DFT results

Y3Sc4AlN8 (space group P2) by evGW0@r2SCAN -> calculated largest spacing between adjacent energy levels near the Fermi level 0.784 eV, calculated E_gap (HOMO-LUMO) 0.784 eV
InGa3Sb4 (space group P3m1), neutral Ga-on-In antisite, 32-atom cell by M05-2X -> calculated largest spacing between adjacent energy levels near the Fermi level 2.668 eV, calculated E_gap (HOMO-LUMO) 2.668 eV; vs experiment: undoped Ga0.75In0.25Sb (alloy, F-43m): band gap 0.5 eV (polycrystal, 300 K, electrical and optical)
WMo4S4Se6, Sb at the Se position (site 1 of 6) in a sheet, 1 in every 12 substituted by HISS (remark: doubtful: a hybrid seldom loses a moment, so this one has probably kept a false state from its start) -> calculated largest spacing between adjacent energy levels near the Fermi level 1.733 eV, calculated E_gap (HOMO-LUMO) 0.000 eV, total magnetization of the cell 0.000 μ_B, maximum site-projected spin moment 0.227 μ_B
Ag2MnSnS4 (space group I-42m), Pb at the Ag position, 1 in every 8 substituted by HSE06 (remark: doubtful: the moment doesn't fit the electron count, so bands are partly filled on this k-mesh) -> calculated largest spacing between adjacent energy levels near the Fermi level 1.065 eV, calculated E_gap (HOMO-LUMO) 0.000 eV, total magnetization of the cell 19.25 μ_B, maximum site-projected spin moment 4.427 μ_B; vs experiment: undoped Ag2MnSnS4 (monoclinic): band gap 2.0 eV
Cd4S3Se (space group Pm), neutral missing Cd atom (site 2 of 4), 32 atoms/cell by r²SCAN -> calculated largest spacing between adjacent energy levels near the Fermi level 1.625 eV, calculated E_gap (HOMO-LUMO) 0.000 eV
Mg3Cd3S2Te4 (space group P1) by DD-r2SCANH -> calculated largest spacing between adjacent energy levels near the Fermi level 2.452 eV, calculated E_gap (HOMO-LUMO) 2.452 eV
ScInAl2N4 (space group Pmm2) by r²SCAN -> calculated largest spacing between adjacent energy levels near the Fermi level 2.083 eV, calculated E_gap (HOMO-LUMO) 2.083 eV
InGa3Te2Se2 (space group P3m1), neutral Ga-on-Te antisite defect (site 1 of 4), 48 atoms/cell by HSE06+D3(BJ) -> calculated largest spacing between adjacent energy levels near the Fermi level 0.405 eV, calculated E_gap (HOMO-LUMO) 0.000 eV
NaBrF2 (space group P63/mmc), Cl at the Br position, 1 in every 8 substituted by LDA -> calculated largest spacing between adjacent energy levels near the Fermi level 1.003 eV, calculated E_gap (HOMO-LUMO) 1.003 eV
Y2CN2O2 (space group P63/mmc) by HSE06 -> calculated largest spacing between adjacent energy levels near the Fermi level 5.191 eV, calculated E_gap (HOMO-LUMO) 5.191 eV
Sn3F8 (space group P21/c), Ge at the Sn position (6-fold site), 1 in every 12 substituted by HSE06 -> calculated largest spacing between adjacent energy levels near the Fermi level 4.545 eV, calculated E_gap (HOMO-LUMO) 4.545 eV
Hf3S4Se2 (space group P31m), neutral native S interstitial, 27 atoms/cell by r2SCAN+rVV10 -> calculated largest spacing between adjacent energy levels near the Fermi level 1.219 eV, calculated E_gap (HOMO-LUMO) 1.219 eV
Mg3GeSi4N8 (space group C2) by HSE06 -> calculated largest spacing between adjacent energy levels near the Fermi level 1.364 eV, calculated E_gap (HOMO-LUMO) 0.760 eV
ZnInGeN3 (space group P21), Al at the Ge position, 1 in every 6 substituted by GGA-PBEsol -> calculated largest spacing between adjacent energy levels near the Fermi level 0.940 eV, calculated E_gap (HOMO-LUMO) 0.000 eV
GaAlB2P4 (space group Cm), neutral P-on-Ga antisite, 32-atom cell by HSE06 -> calculated largest spacing between adjacent energy levels near the Fermi level 0.813 eV, calculated E_gap (HOMO-LUMO) 0.813 eV
ZrTi2Sn2S10 (space group P3m1), N at the S position (site 6 of 10), 1 in every 30 substituted by HSE06+D3(BJ) -> calculated largest spacing between adjacent energy levels near the Fermi level 1.140 eV, calculated E_gap (HOMO-LUMO) 1.140 eV, total magnetization of the cell 1 μ_B, maximum site-projected spin moment 0.753 μ_B